Calculated properties

r2SCAN run on iridium monosilicide (P21/c) finished: states at Fermi level with spin-orbit coupling = 0.08 per eV per atom, cohesive energy with spin-orbit coupling = 6.16 eV/atom
r2SCAN run on Ag3IrCl2F6 (C2/m) finished: states at Fermi level with spin-orbit coupling = 0.30 per eV per atom
r2SCAN run on Sc5Ir (C2/m) finished: states at Fermi level with spin-orbit coupling = 0.78 per eV per atom, cohesive energy with spin-orbit coupling = 4.78 eV/atom
r2SCAN run on CoIr5Al4 (P4/mmm) finished: states at Fermi level with spin-orbit coupling = 0.26 per eV per atom, cohesive energy with spin-orbit coupling = 5.87 eV/atom
r2SCAN run on SrAg3Au9 (C2/m) finished: states at Fermi level with spin-orbit coupling = 0.23 per eV per atom
r2SCAN run on BaAg2Au2 (I4/mmm) finished: states at Fermi level with spin-orbit coupling = 0.34 per eV per atom
r2SCAN+rVV10 run on Sr2YTe3 (C2/m) finished: states at Fermi level with spin-orbit coupling = 0.38 per eV per atom
r2SCAN run on ScMn6Sn6 (P6/mmm) finished: states at Fermi level with spin-orbit coupling = 0.55 per eV per atom
r2SCAN run on RhPd4Pt15 (P4/mmm) finished: states at Fermi level with spin-orbit coupling = 1.57 per eV per atom
r2SCAN run on Mo5NiIr4 (P4/mmm) finished: states at Fermi level with spin-orbit coupling = 0.63 per eV per atom
r2SCAN run on BaPt2Sn (Pnma) finished: states at Fermi level with spin-orbit coupling = 0.51 per eV per atom
r2SCAN run on HfZn3Ga3 (R-3m) finished: states at Fermi level with spin-orbit coupling = 0.27 per eV per atom